First-principles data

Formula; Space group; Method; Cell volume per atom [Å3/atom]
C18H13F3INO2; P-1; r2SCAN+rVV10; 10
K2CuH2F8; P2_1/c; DFT (r2SCAN); 13
ScHfCu2; P4/mmm; DFT (r2SCAN); 17
Sr3Cu2Ga2; Pbcm; DFT (r2SCAN); 25
BaPtUO6; P-31c; DFT (r2SCAN); 17
PuO(PO4); Pnma; r2SCAN+U; 14
TlAg2SrF8; P2/m; DFT (r2SCAN); 14
UPu4O10; I4/m; DFT (r2SCAN); 13
C13H18ClNO; P-1; r2SCAN+rVV10; 9
Pd13S3; Fd-3m; DFT (r2SCAN); 15
LaMnRhP2; I-4m2; DFT (r2SCAN); 18
Ba4GdSbO8; Cmmm; DFT (r2SCAN); 17